First-principles data

compound, system, method, remark, photodiode cut-off frequency [GHz], saturation photocurrent per unit area [A/cm²]
antifluorite potassium telluride, "wavelength: 850, thickness: 1500, diameter: 20, bias: 2, gap: HSE06, bands: hse06", "a photodiode's simulation (drift-diffusion, with HSE06's gap and carriers and r2SCAN+rVV10's spectrum)", "for evenly absorbed light, since the calculation absorbs none", 0.04, 3.9